Calculated properties

1. cubic GaAs(110) on top of cubic Si(100), lattice match 4: r²SCAN+rVV10 work of separation 1.63 J/m², shortest distance across 2.38 Å, interface dipole -0.264 eV
2. SiO2(100) [P41212]/monoclinic HfO2(10-1) interface: r²SCAN+rVV10 with HSE06 band edges valence offset (film less substrate) -0.278 eV, conduction offset (film less substrate) 1.61 eV
3. Al7 Re20 Zn3 (space group Cmmm): r²SCAN (remark: with spin-orbit coupling) energy above competing phases 53 meV/atom
4. P4/nmm WO3(001) on P21 HfZrO4(001) [ferroelectric hafnia (100)]: r²SCAN+rVV10 with HSE06 band edges valence offset (film less substrate) -1.34 eV, conduction offset (film less substrate) -5.39 eV
5. cubic NaCl(100) on top of orthorhombic BaZnOS(010): r²SCAN+rVV10 work of separation 0.426 J/m², shortest distance across 2.78 Å, interface dipole -1.57 eV
6. orthorhombic YGe(010) on top of cubic K2O(111): r²SCAN+rVV10 (remark: this method failed a lab check: work of separation) work of separation 0.942 J/m²
7. Ir on CdSe(0001): r²SCAN interface energy 1.67 J/m²
8. zinc-blende BeTe(110) on top of cubic BeS(110): r²SCAN+rVV10 work of separation 0.163 J/m², shortest distance across 3.57 Å, interface dipole -0.0520 eV
9. Ge1 N4 Sn1 Zn2 (space group Pmn21): an estimate of the branch point (r²SCAN) height of the branch point above the valence-band top 1.42 eV
10. tetragonal YPO4(110) on top of 4H SiC(10-10): r²SCAN+rVV10 work of separation 0.938 J/m², shortest distance across 1.55 Å, interface dipole -0.889 eV
11. tetragonal Mo3B2(110)/cubic C(110) stack, lattice match 2: r²SCAN+rVV10 with HSE06 band edges (remark: this method failed a lab check: a barrier's change between two metals on one substrate) electron barrier 4.11 eV, hole barrier 1.20 eV
12. Na0.5Ag0.5TaO3/PbTiO3 on KTaO3(001): a dielectric-dependent hybrid with spin–orbit coupling (remark: this method failed a lab check: barrier for electrons) electron barrier from the first layer into the second -0.410 eV
13. hexagonal Ti(0001) on top of hexagonal BN(0001): r²SCAN+rVV10 shortest distance across 2.21 Å, interface dipole 1.67 eV
14. Mg2Ir2B (space group Immm): r²SCAN shear modulus 53 GPa, Young's modulus 141 GPa
15. Hf4 In5 Ir2 (space group P2/m): r²SCAN work of adhesion to GaN(10−10) by r2SCAN 1.83 J/m², wetting ratio with GaN(10−10) by r2SCAN 0.72
16. hexagonal GaS(0001) on top of hexagonal Sc2O2S(0001): r²SCAN+rVV10 work of separation 0.426 J/m², shortest distance across 3.09 Å, interface dipole -0.706 eV